Calculated properties

HSE06 hybrid DFT run on HfO2/SiO2 on Si(110), Si atom (bonded to 1 O at 1.66 Å and 3 Si at 2.38 to 2.40 Å; 0.6 Å into the Si from the Si/SiO2 interface at the channel's lower face) in a stack (remark: one small model of the interface) finished: IAO atomic charge of silicon in the electronic ground state = 0.48 e
r2SCAN+rVV10 run on Si0.5Ge0.5(100)-(2×1), with one H on each dimer atom, etch step (*Ge)2Si(OH)2 + H2O(g) → (*Ge)Si(OH)3 + *GeH (H2O breaking the Si-Ge back bond; once the site has reacted with 1 H2O), at the Si that starts bonded to O at 1.64, O at 1.65, Ge at 2.38 and Ge at 2.39 Å, whose 2.38 Å bond breaks, 1.22 nm² cell (remark: one random arrangement of the alloy) finished: zero-point energy term ΔZPE in the reaction barrier from the adsorbed state = -0.02 eV, vibrational zero-point correction to the saddle-point energy relative to the infinitely separated reactants = 0.08 eV, zero-point contribution to the adsorption energy of the reactant = 0.11 eV, change in zero-point energy from the separated reactants to the product = 0.02 eV
RPBE//rev-vdW-DF2 run on the reaction MoO2(NH2)Cl2* → MoO2(HCl)(NH)Cl* on Mo/N-terminated β-Mo2N(001) (remark: this method puts whole depositions too far uphill) finished: ΔE_r (each adsorbed species calculated separately) = 1.37 eV
r2SCAN+rVV10 run on TiO2:Te (rutile, 1 Te_Ti in 16 f.u.), stress-free, space group Fmm2, the ideal rutile cell's axes a ≤ b (remark: not checked against measurements; functionals disagree on how polar it is; the cell is polar, so this may be a frozen ferroelectric's response; its symmetry isn't settled; undoped rutile TiO2 comes out much too soft; includes local shifts around the defects) finished: point-charge polarization with formal ionic charges = 3.2 μC/cm²